Computed values

We ran DFT-PBEsol on a Sr_Cs center in CsRb3K2As2 (cesium rubidium potassium arsenide) [P3m1] (substituted fraction x = 1/4) and found that its near-Fermi-level density of states (DOS, window half-width ≈ 0.4 eV) is 0.182 states/eV per atom. We ran WC on ZnSn4 intermetallic [C2/c] and found that its near-Fermi-level density of states (DOS, window half-width ≈ 0.4 eV) is 0.471 states/eV per atom. When a Sc_Hf center in HfRhCuAl intermetallic [F-43m] (substituted fraction x = 1/8) is calculated with DFT (r2SCAN), the near-Fermi-level density of states (DOS, window half-width ≈ 0.4 eV) is 0.531 states/eV per atom. When Co3CuS8 (cobalt copper sulfide) [R-3] is calculated with DFT (LDA), the near-Fermi-level density of states (DOS, window half-width ≈ 0.4 eV) is 0.571 states/eV per atom. We ran hybrid DFT (HSE06) on Zr3TiWSi3 (zirconium titanium tungsten silicide) [P-6c2] and found that its near-Fermi-level density of states (DOS, window half-width ≈ 0.4 eV) is 0.456 states/eV per atom. When a Zn_Cd center in Y2CdGe2 (yttrium cadmium germanide) [P4/mbm] (substituted fraction x = 1/6) is calculated with hybrid DFT (HSE06), the near-Fermi-level density of states (DOS, window half-width ≈ 0.4 eV) is 0.235 states/eV per atom. When Cu3InO6 [Cmmm] is calculated with DFT (r2SCAN), the near-Fermi-level density of states (DOS, window half-width ≈ 0.4 eV) is 0.194 states/eV per atom, the spin polarisation near the Fermi level is -22.66 % and the maximum site-projected spin moment is 0.969 Bohr magnetons. When AgNiPd3Sn intermetallic [R3m] is calculated with DFT-PBEsol, the near-Fermi-level density of states (DOS, window half-width ≈ 0.4 eV) is 0.836 states/eV per atom. We ran HSE03 on Au12InSb3 (gold indium antimonide) [Fmm2] and found that its near-Fermi-level density of states (DOS, window half-width ≈ 0.4 eV) is 0.261 states/eV per atom. We ran r2SCAN+D3(BJ)+SOC on Pd substituting for Au (8-fold site) in Zr4NbAu3 [P4/mmm] (1 in 12) and found that its near-Fermi-level density of states (DOS, window half-width ≈ 0.4 eV) is 1.057 states/eV per atom. When Sc4PSe2S [P2/m] is calculated with rMS-RPBEl, the near-Fermi-level density of states (DOS, window half-width ≈ 0.4 eV) is 0.438 states/eV per atom. When Ti3C2Si MAX phase is calculated with SCAN+rVV10, the near-Fermi-level density of states (DOS, window half-width ≈ 0.4 eV) is 0.293 states/eV per atom. We ran hybrid DFT (HSE06) on Zr3TaCr8 intermetallic [Cm] and found that its near-Fermi-level density of states (DOS, window half-width ≈ 0.4 eV) is 0.420 states/eV per atom. When NiLiNaKO2 [I-4m2] is calculated with PBEsol+SOC (remark: doubtful: the average over energy may be far from the value at the Fermi level itself, and can even change the other way), the near-Fermi-level density of states (DOS, window half-width ≈ 0.4 eV) is 0.445 states/eV per atom. We ran DFT-PBEsol on Cu8Zn4Al7Ga [Fmm2] and found that its near-Fermi-level density of states (DOS, window half-width ≈ 0.4 eV) is 0.261 states/eV per atom and its mixing energy relative to Cu2ZnAl2 and Cu2ZnGa2 in the Pmmn structure is -2.545 meV/atom. When a Cd_Sn center (8-fold site) in YMn6Ga2Sn4 intermetallic [P6/mmm] (substituted fraction x = 1/12) is calculated with SCAN+rVV10, the near-Fermi-level density of states (DOS, window half-width ≈ 0.4 eV) is 0.628 states/eV per atom, the spin polarisation near the Fermi level is -46.23 %, the net spin magnetisation per cell is 45.87 Bohr magnetons and the maximum site-projected spin moment is 2.828 Bohr magnetons.